Computed values

Compound & Symmetry & System & Method & Remark & Result \\
\hline
cubic Y2O3 & Ia-3 & Ca on Y's site next to a vacancy of O, in its lowest form at each charge & DD-r2SCAN & not checked against measurements & lowest principal value of the defect elastic dipole, q = +1, Fermi energy at the valence-band maximum (expansion positive) 1.9 eV; P2 (principal elastic dipole components ordered P1 ≤ P2 ≤ P3, positive = expansive), q = +1, EF = E_VBM 3.1 eV; largest elastic dipole eigenvalue at charge +1, Fermi energy at the valence-band maximum (positive if the lattice expands) 5.1 eV \\
Cu at the Σ5 (310)[001] symmetric tilt grain boundary in fcc Ir & - & substituting for Ir, 1.07 solute atoms per nm² & PBEsol + Landauer transport & the same calculation in r2SCAN missed its lab check on pure metals' clean boundaries; may not be converged & solute-induced increase in specific grain boundary resistance -0.007 fΩ m²; RA 0.777 fΩ m²; average electron reflection coefficient 61.5 %; areal Landauer conductance 0.7916 ×10¹⁵ S/m² \\
bare TiN(100) & - & surface N atom (bonded to 5 Ti, and to Al of the adsorbate; level with the adsorbate-free surface's top heavy atom) beside the adsorbed product of the step AlMe3 → AlMe2* + Me*, coverage 0.86 per nm² & r2SCAN ΔSCF on r2SCAN+rVV10 geometries & its lab check passed, but had no case like this; the program warned about the relaxation's electronic state; the product may have lower forms & N 1s binding energy (referenced to the Fermi level, calibrated to one measured line) 397.16 eV; N 1s binding energy shift relative to the substrate peak -0.05 eV; N 1s initial-state shift vs. the substrate line -0.12 eV; N 1s final-state shift vs. the substrate line 0.07 eV \\
initially bare tetragonal SrTiO3(001), SrO-ended, after replacing 2.5 O per nm² by 2 Br each & - & removal of one surface atom as SrBr2(g), 1.21 nm² cell & RPBE//r2SCAN+rVV10 & not checked against measurements; a rebuilt layer, which a real surface needn't reach; an upper bound & minimum removal energy over the sites sampled, any ligands coming from the surface 2.25 eV \\